Q: What does PBEsol on rescaled r²SCAN geometries (VASP) give for the Al vacancy at the intrinsic stacking fault on (111) in Al (space group Fm-3m) (relative to its site in the bulk) (remark: not checked against measurements)?
A: The E_site at d = 1.2 Å from the fault center (hexagonal layer) is -0.017 eV and the E_site at d = 3.5 Å from the fault center (cubic layer) is -0.019 eV.

Q: What does HSE06 on r²SCAN geometries (VASP) give for Al on Ge's site at the intrinsic stacking fault on (111) in Ge (space group Fd-3m) (charge -1, relative to its site in the bulk) (remark: not checked against measurements)?
A: The E_site at d = 0.4 Å from the fault center (hexagonal layer) is 0.001 eV and the E_site at d = 2.9 Å from the fault center (hexagonal layer) is -0.005 eV.

Q: What does HSE06 on r²SCAN geometries (VASP) give for substitutional Cd on the Ga site at the (111) intrinsic stacking fault in GaP (space group F-43m) (-1 charge state, referenced to the corresponding bulk site on the energetically favored side of the polar fault) (remark: not checked against measurements; uncertain by about 0.005 eV from the potential step across the fault)?
A: The segregation energy in a hexagonally stacked layer 0.4 Å from the fault centre towards the cation face is -0.044 eV and the site energy E_site in hexagonal (ABA) stacking at a distance of 2.8 Å from the central plane of the fault in the anion-face direction is -0.028 eV.

Task: estimate the HSE06 on r²SCAN geometries (VASP) result for substitutional As on the Si site at the (4,4) quadruple Shockley stacking fault on the (0001) plane in SiC (space group P63mc) (4H, Zhdanov sequence running toward the Si face, q = +1, with respect to the same defect at the bulk cubic site on the polar fault's low-energy side) (remark: not checked against measurements; uncertain by about 0.01 eV from the potential step across the fault).
Answer: site energy E_site in hexagonal (ABA) stacking at a distance of 0.9 Å from the central plane of the fault in the anion-face direction 0.132 eV, relative energy of the site with local cubic stacking 1.6 Å from the fault midplane on the cation-face side 0.123 eV and E_site (cubic stacking, 3.5 Å from the fault midplane toward the anion face) 0.089 eV

Task: estimate the PBEsol on rescaled r²SCAN geometries (VASP) result for tellurium on an arsenic site at a coherent twin boundary (CTB) on (111) in GaAs (space group F-43m) (rotational twin, +1 charge state, energy zero at its bulk site on the lower-energy side of the polar interface) (remark: not checked against measurements; uncertain by about 0.005 eV from the potential step across the fault).
Answer: segregation energy in a hexagonally stacked layer 1.2 Å from the fault centre towards the cation face -0.033 eV and E_site (cubic stacking, 2.1 Å from the fault midplane toward the anion face) -0.016 eV

Task: estimate the PBEsol on rescaled r²SCAN geometries (VASP) result for As on Si's site at the I3 (T2) stacking fault on (0001) in Si (space group P63/mmc) (charge +1, relative to its site in the bulk) (remark: not checked against measurements).
Answer: E_site at d = 1.2 Å from the fault center (hexagonal layer) -0.023 eV and E_site at d = 2.0 Å from the fault center (cubic layer) 0.010 eV

Q: What does PBEsol on rescaled r²SCAN geometries (VASP) give for substitutional Be on the Al site at the (111) intrinsic stacking fault in AlP (space group F-43m) (-1 charge state, referenced to the corresponding bulk site on the energetically favored side of the polar fault) (remark: not checked against measurements; uncertain by about 0.005 eV from the potential step across the fault)?
A: The segregation energy in a hexagonally stacked layer 0.4 Å from the fault centre towards the cation face is 0.049 eV, the site energy E_site in hexagonal (ABA) stacking at a distance of 2.8 Å from the central plane of the fault in the anion-face direction is 0.022 eV and the E_site (cubic stacking, 5.9 Å from the fault midplane toward the anion face) is -0.001 eV.